{"formula": "Pd2Cu6Ge", "sg": "C2/m, #12", "xc": "r2SCAN meta-GGA", "average net Bader charge per Pd atom [e]": -0.27, "average net Bader charge per Cu atom [e]": 0.05, "average net Bader charge per Ge atom [e]": 0.25}
{"formula": "Sr2CuAl7", "sg": "P-4m2, #115", "xc": "r2SCAN meta-GGA", "average net Bader charge per Sr atom [e]": 1.32, "average net Bader charge per Cu atom [e]": -0.99, "average net Bader charge per Al atom [e]": -0.24}
{"formula": "Ba2AgP3", "sg": "Fmmm, #69", "xc": "r2SCAN+rVV10", "average net Bader charge per Ba atom [e]": 1.35, "average net Bader charge per Ag atom [e]": -0.17, "average net Bader charge per P atom [e]": -0.84}
{"formula": "PrIrGe2", "sg": "Immm, #71", "xc": "r2SCAN meta-GGA", "average net Bader charge per Pr atom [e]": 1.59, "average net Bader charge per Ir atom [e]": -1.27, "average net Bader charge per Ge atom [e]": -0.16}
{"formula": "SrGa4S7", "sg": "Pmn21, #31", "xc": "r2SCAN meta-GGA", "average net Bader charge per Sr atom [e]": 1.64, "average net Bader charge per Ga atom [e]": 1.31, "average net Bader charge per S atom [e]": -0.98}
{"formula": "TaPdPt3", "sg": "C2/c", "xc": "r2SCAN meta-GGA", "average net Bader charge per Ta atom [e]": 1.80, "average net Bader charge per Pd atom [e]": -0.18, "average net Bader charge per Pt atom [e]": -0.54}
{"formula": "Li2In2GeSe6", "sg": "Cc, #9", "xc": "r2SCAN+rVV10", "average net Bader charge per Li atom [e]": 0.90, "average net Bader charge per In atom [e]": 1.16, "average net Bader charge per Ge atom [e]": 1.05, "average net Bader charge per Se atom [e]": -0.86}
{"formula": "ThZn4", "sg": "I4/mmm, #139", "xc": "r2SCAN meta-GGA", "average net Bader charge per Th atom [e]": 1.71, "average net Bader charge per Zn atom [e]": -0.43}